Calculated properties

With r2SCAN meta-GGA, we obtain for LiLa₂FeO₆ (#148) a ρ_calc of 6.47 g/cm3, a ΔE vs. competing phases of -91 meV per atom and a cohesive energy of 5.89 eV/atom. With r2SCAN+D4, we obtain for LuCuSe2 (P21/c) a ρ_calc of 8.19 g/cm3 and a ΔE vs. competing phases of 51 meV per atom. In experiments on LuCuSe2 (trigonal, P-3), the density is 7.35 g/cm³ (X-ray).